Within r2SCAN+rVV10, NH4In2I3 (space group Cmm2) is found to have a formation energy per atom of -0.48 eV atom⁻¹.